{"formula": "amorphous InGaZnO4 of low density (5.53 g/cm³)", "case": "O atom (neighbours Ga at 1.82 Å (which has 3 O), Zn at 1.91 Å (4 O), Zn at 1.91 Å (4 O); 3.28 Å from the defect) at an O vacancy (charge +1; the missing O was bonded to 1 Ga and 2 Zn; nearest metals Ga at 1.8 Å, Zn at 1.9 Å, Zn at 2.2 Å, Zn at 3.2 Å and Zn at 3.5 Å)", "xc": "HSE06 on r²SCAN geometries", "remark": "not checked against measurements; a learned potential made the glass; this form is never the stable one in HSE06", "A_iso(¹⁷O) [MHz]": -75.0, "¹⁷O hyperfine principal value (smallest in magnitude) [MHz]": -62.0, "intermediate-magnitude ¹⁷O A-tensor principal component [MHz]": -63.0, "largest-magnitude principal component of the oxygen-17 hyperfine interaction [MHz]": -100}